Simulation summary

crystal  symmetry  case  functional  remark  formation energy with Fermi level in mid gap [eV]
Ba2Y(CO3)2F3  Pbcn  Ba on Y's site, in the growth that favours it most  r2SCAN with HSE06 band edges  further charges may be stable  -0.52